Calculated properties

According to rev-vdW-DF2 on r2SCAN+rVV10 geometries, one Ne atom in ordinary-density a-SiO$_{2}$ constructed with a bond-switching algorithm (remark: the same calculation in r2SCAN+rVV10 missed its lab check on average over such films; the glass is a bond-switching model; in some cells the top is approximate, as no saddle converged) has a gas permeation barrier, taken as the maximum insertion energy along the easiest path through the glass with respect to the free gas (median of 5 supercells) of 0.26 eV and a 5-cell median of the bottleneck energy on the easiest diffusion path through the glass, relative to the most stable site of 0.35 eV.